DFT results

When orthorhombic Pd₂B(101) on an orthorhombic InGaN₂(010) [wurtzite (10-10)] substrate is calculated with r²SCAN+rVV10 with HSE06 band edges (remark: this method failed a lab check: a barrier's change between two metals on one substrate), the n-type SBH is 0.111 eV and the p-type SBH is 1.48 eV.